Calculations on a Zn atom (bonded to 5 O; 2.84 Å from the defect) at interstitial H (charge -1; as a hydroxyl; nearest metals Zn at 2.4 Å, Zn at 2.4 Å, Zn at 2.4 Å, Ga at 2.6 Å and In at 2.7 Å) in amorphous oxide with a metal composition of In:Ga:Zn = 5:1:6 with r2SCAN (remark: such values missed their lab check; a learned potential made the glass; it may ionize in a larger cell; metals trap two of the electrons, and in HSE06 such forms are almost never as stable as charge +1; includes a lasting rearrangement of the glass) yield a ⁶⁷Zn NMR quadrupolar coupling parameter C_Q of 20.0 MHz and an asymmetry parameter η of the electric field gradient tensor of 0.33.